[DFT-HSE06] TiTe (Pnma): mean density of states in a window of roughly ±0.4 eV centred on EF = 0.387 states/eV per atom
[MACE-MPA-0 (machine-learned potential)] orthorhombic WGa2 (Cmcm), on the lattice of WAl2: lowest ω_opt(Γ) (< 0 if imaginary) = 91.28 cm^-1
[DFT-PBEsol] rhombohedral Mg7S2Se3Te2 (R3m), +2% biaxial strain in the (0001) plane, other dimensions held: strain-induced change in total energy = 6.753 meV/atom, average of the two in-plane principal stresses (tension taken as positive) = 1.929 GPa
[N12] tetragonal LiCd2InSe4 (I-42m): C33 = 53.52 GPa, C44 = 22.74 GPa, maximum zone-centre vibrational frequency of the computational cell = 312.7 cm^-1, Hill-averaged Poisson ratio = 0.326, isotropic aggregate VP = 3.454 km/s, transverse sound velocity vt of the polycrystalline aggregate = 1.756 km/s
[rVV10] monoclinic C2CuN2S2 (P21/c): magnetization M = 0.14 Bohr magnetons per atom
[DFT-r2SCAN] tetragonal ZrIr2In (P4/mmm): mean density of states in a window of roughly ±0.2 eV centred on EF = 0.327 states/eV per atom, isotropically averaged Drude plasma energy = 4.569 eV, bare in-plane plasma frequency ωp,ab = 2.495 eV, c-axis unscreened plasma energy = 7.083 eV, orientationally averaged ρλ figure of merit = 15.35 10⁻¹⁶ Ω m², in-plane ρλ product = 43.44 10⁻¹⁶ Ω m²
[DFT-HSE06] trigonal TiSTe (P3m1): mean density of states in a window of roughly ±0.2 eV centred on EF = 0.278 states/eV per atom
[DFT-HSE06] trigonal MgScTa (P3m1): mean density of states in a window of roughly ±0.2 eV centred on EF = 0.356 states/eV per atom, average Fermi velocity = 4.373 10⁵ m/s, arithmetic mean of the Voigt and Reuss shear moduli = 43.31 GPa, Young's modulus (Voigt–Reuss–Hill average) = 111.2 GPa, C11 = 175.4 GPa, C12 = 71.35 GPa